First-principles data

According to RPBE, an isolated Nb adatom on Ir(111) (remark: the same calculation in r2SCAN+rVV10 missed its lab check on barriers) has a hopping diffusion barrier E_hop along the lowest-barrier direction of 0.485 eV. At the r²SCAN on HSE06 geometries level, a F_O-La_Zr pair in monoclinic zirconium oxide in P2₁/c, No. 14 (charge state +1, total spin 1/2, O site with CN = 3 (avg. O–Zr 2.09 Å), point group ≈ C1) (remark: a lower, rearranged state exists) shows a combined contribution of all fluorine atoms to the net spin magnetisation of 0.00 electrons, a combined contribution of all lanthanum atoms to the net spin magnetisation of 0.03 electrons, a combined contribution of all oxygen atoms to the net spin magnetisation of 1.00 electrons and a combined contribution of all zirconium atoms to the net spin magnetisation of -0.03 electrons. At the r²SCAN with semicore states level, an O atom (bonded to 3 In and 1 Zn at 2.01 to 2.36 Å) in a-In-Zn-O (cation ratio In:Zn = 5:1) (defect-free, melt-quenched sample 5) (remark: such values missed their lab check; a learned potential made the glass) shows a ¹⁷O NMR quadrupolar coupling parameter C_Q of 1.66 MHz. According to r²SCAN on HSE06 geometries, a Ga_Al-Si_Al pair in theta-aluminium oxide (q = 0, S = 1/2, 4-fold and 4-fold coordinated Al sites with mean O–Al distances of 1.77 and 1.77 Å, approximate C1 symmetry) (remark: this charge is never the stable one) has a combined contribution of all aluminum atoms to the net spin magnetisation of 0.05 electrons, a combined contribution of all gallium atoms to the net spin magnetisation of 0.24 electrons, a combined contribution of all oxygen atoms to the net spin magnetisation of 0.46 electrons and a combined contribution of all silicon atoms to the net spin magnetisation of 0.25 electrons. At the DD-PBE0 on HSE06 geometries level, a Si_Hf-Cuᵢ pair in m-hafnium dioxide (charge 0, spin 1/2, about C1 symmetry, nucleus: Hf with 7 O at 2.04 to 2.24 Å, 5.13 Å from the atom with the most spin) (remark: hardly checked against measurements for such a metal; the isotropic part lacks core polarization) shows a ¹⁷⁷Hf Fermi contact hyperfine interaction of 7.14 MHz and a ¹⁷⁷Hf anisotropic hyperfine parameter b (A∥ = a + 2b) of 0.58 MHz. At the r²SCAN+rVV10 level, one HF molecule in amorphous SiO2 of ordinary density, built by bond switching (at one cell's bottleneck, in a ring of 7 Si and 7 O atoms, centred 2.38 Å from the nearest atom of the undisturbed glass, closest contact H to O 1.57 Å, at the transition state) (remark: the glass is a bond-switching model) shows a Bader charge q_mol of the molecule of -0.05 e, a molecular bond length d of 0.952 Å, a largest single-atom displacement of the glass network of 0.17 Å and a strain energy of the glass network of 0.14 eV. According to DFT-HSE06, a C_Si-Naᵢ pair in diamond cubic elemental silicon (spin-polarized, total moment 1 μB at charge state 0 and 0 μB at charge state -1) (remark: one charge is never the lowest (negative U); the pair isn't bound at some charges; such barriers missed their lab check, and real ones can be far lower) has a height of the crossing point above the initial-state minimum in the configuration coordinate diagram, electron capture at q = 0 of 0.14 eV, a non-radiative electron-capture barrier by Marcus theory, starting from charge state 0 of 0.06 eV and a ΔEb for h⁺ capture (Marcus), initial charge state -1 of 0.36 eV. According to r²SCAN+rVV10, a neutral P atom on N's site in H-passivated AlN(0001̄) (H adatoms at 0.75 per surface atom, 1.00 nm² cell) (remark: this method missed its lab check; includes a rearrangement of the surface) has a surface segregation energy from the fifth atomic layer to a covered site (negative if favourable) of -1.07 eV, a segregation energy to a threefold site of the outermost atomic layer from the fifth (negative values favor segregation) of -2.37 eV and a segregation energy from the fifth to the third atomic layer (negative if favorable) of -0.12 eV. According to r²SCAN+rVV10 on rescaled rev-vdW-DF2 geometries, substitutional In at the Si site 2.6 Å below the Si/Ti-terminated Ti₅Si₃(0001) surface (remark: the same calculation in rev-vdW-DF2 missed its lab check on pure metals; the slab may have a lower magnetic state) has a substitution energy of In for Si (In referenced to gas-phase InH₃ minus 3/2 H₂, Si to solid Si) of 0.07 eV. According to RPBE, F_i at the Σ3 (111)[11̄0] STGB in CsCl-type RuAl (area per solute atom of 0.62 nm²) (remark: not checked against measurements; the fracture surfaces are metastable; the host has moments that may be an artifact) has a Rice-Wang strengthening energy per solute atom (positive = strengthening, negative = embrittling), solute left at its as-cleaved site of -2.82 eV. According to RPBE//rev-vdW-DF2, the reaction CH3N(CH3)CH2CHNCH2* → CH3N(CH3)CH2CHNCH* + H* on Al-terminated NiAl(100) (remark: not checked against measurements) has a ΔE of reaction with adsorbates at infinite separation of -0.02 eV. At the optB88-vdW//rev-vdW-DF2 level, Al(CH3)3 adsorbed on Al-terminated θ-CuAl2(001) precovered with 6.8 I per nm² (1.46 nm² cell) (remark: the same calculation in rev-vdW-DF2 missed its lab check on clean surfaces; the surface itself rearranges) shows an adsorption energy E_ads (negative = bound) of -0.62 eV.